compound, symmetry, system, functional, remark, result
cinnabar-type HgSe, -, "(10-10) surface plane, 9.8 Å thick film", GGA-PBEsol, -, mean distance to the nearest neighbour 2.519 Å; distance between the film's outermost nuclei 8.827 Å; shortest distance between two atoms 2.498 Å
CdLa2O6Sn, P21/c, "(001) surface plane, 6.0 Å thick film", PBE0@PBE, -, calculated band gap 4.24 eV
GaSn, I-4m2, -, r²SCAN, -, density of states within about 0.4 eV of the Fermi level 0.488 states/eV per atom
MgN2Sn, P3m1, -, PET-OMAD-S+D3(BJ) (machine-learned potential), -, volume 13.7 Å³ per atom
Al3Li4SnSr4, P3m1, -, GGA-PBEsol, -, density of states within about 0.4 eV of the Fermi level 0.587 states/eV per atom
WSeS, P-6m2, "Mo substituting for W (next to 6 Se), 1 in 12", PBE+D3(BJ), -, lattice constant a 3.213 Å; lattice constant c 24.91 Å; mean distance from the doped site to its 6 nearest neighbours 2.517 Å; change in volume per atom -0.066 %
1T-Se2Ti, -, "neutral point defect O_i, supercell of 27 atoms, under titanium-rich conditions", PBE+D3(BJ), -, formation energy -1.05 eV
RbBSe3, P21/c, "(010) surface, 6.1 Å film", GGA-PBE, -, ionization potential 3.78 eV
Al5P4As, R3m, "S substituting for P (site 1 of 4), 1 in 12", revPBE, doubtful: it includes the strain energy of another functional's geometry, substitution energy 0.67 eV
Li2O7P2Pd, Imma, "point defect N_O (site 2 of 3), 1 out of 14", GGA-PBE, -, substitution energy 4.05 eV
MoRu3, P63/mmc, "(0001) surface plane, 6.5 Å thick film", GGA-PBE, -, work function 4.81 eV
Au2P2Pb, Cmcm, "neutral point defect Au_Pb, 30-atom supercell, referenced to the pure elements", PET-MAD-S 1.6 (machine-learned potential), -, formation energy 0.38 eV